Computed values

melt-quenched amorphous InGaZnO₄ (quench rate 270 K/ps), O atom (bonded to 3 In and 1 Zn at 1.98 to 2.35 Å), defect-free, quenched sample 2 / r2SCAN with semicore states (remark: such values missed their lab check; a learned potential made the glass) / electric quadrupole coupling constant C_Q of the O-17 nucleus: 2.77 MHz